Computed values

Compound  System  Theory  Remark  log10 of the uptake selectivity for Ru(0001) over SiO2 (ratio of rates) at 150 °C  log10 of the uptake selectivity for Ru(0001) over SiO2 (ratio of rates) at 250 °C
clean Ru(0001) vs. amorphous SiO2 with 4.1 OH/nm²  initial uptake of tris(dimethylamino)silane after the inhibitor (dimethylamino)trimethylsilane (100 Pa; a layer with a one-molecule gap in each cell wherever it stays), P_prec = 10 Pa  transition-state theory on rev-vdW-DF2//r2SCAN+rVV10 (no better than guessing on published processes)  this method missed its lab check on sticking probabilities; first steps on ideal surfaces, not a film's selectivity; one patch of a glass that a learned potential made; the slab has a lower form; this approach missed its lab check on selectivity; uptake on Ru(0001) may be too high; uptake on SiO2 is rough  12.1  11.2